First-principles data

2H-lanthanum dibromide (space group P6_3/mmc, No. 194), isolated sheet, 4 layers
functional: PBE+D3(BJ)
density of states N(E) averaged over approximately EF ± 0.2 eV: 1.471 states/eV per atom

CuAl4 (space group C2/m, No. 12), (0 0 1) facet, 5.9 Å film
functional: r2SCAN meta-GGA
density of states N(E) averaged over approximately EF ± 0.2 eV: 0.379 states/eV per atom

HfZrTi2Se8 (space group P2/m, No. 10), isolated sheet, 2 layers
functional: DFT-LDA
remark: doubtful
density of states N(E) averaged over approximately EF ± 0.2 eV: 0.169 states/eV per atom

NiFe, slab cut parallel to the (110) plane, about 9 Å thick ({100} on the underlying cubic axes)
functional: DFT-LDA
density of states N(E) averaged over approximately EF ± 0.2 eV: 0.957 states/eV per atom
degree of spin polarisation around EF: -36.46 %
maximum site-projected spin moment: 2.915 μ_B

PdNb2S3Se3 (space group Cm), sheet, 2 layers
functional: PBE+D3(BJ)
density of states N(E) averaged over approximately EF ± 0.2 eV: 0.177 states/eV per atom

C40 NbSi2 (space group P6422)
functional: DFT (PBEsol)
density of states N(E) averaged over approximately EF ± 0.2 eV: 0.393 states/eV per atom

TaNb2C3 (space group Immm, No. 71), (0 1 0) facet, 9.0 Å film
functional: r2SCAN meta-GGA
remark: doubtful: the k-mesh, or the interpolation on it, may be too coarse
density of states N(E) averaged over approximately EF ± 0.2 eV: 0.356 states/eV per atom

CsK3 (space group P4/mmm), (110) surface, 15.1 Å film
functional: PBE+D3(BJ)
remark: doubtful
density of states N(E) averaged over approximately EF ± 0.2 eV: 0.873 states/eV per atom

NbW2Si6 (space group C2/m, No. 12), (1 0 0) facet, 11.9 Å film
functional: DFT-LDA
density of states N(E) averaged over approximately EF ± 0.2 eV: 0.332 states/eV per atom

CuAl2-type Zr2Rh, (1 0 1) facet, 10.5 Å film
functional: DFT (PBEsol)
density of states N(E) averaged over approximately EF ± 0.2 eV: 1.258 states/eV per atom

Au2Al, (001) film, about 9 Å thick, with Hg for the outermost Au
functional: DFT (PBEsol)
density of states N(E) averaged over approximately EF ± 0.2 eV: 0.384 states/eV per atom

MoAs2 (space group C2/m), (100) surface, 3.9 Å film
functional: DFT (PBEsol)
density of states N(E) averaged over approximately EF ± 0.2 eV: 0.679 states/eV per atom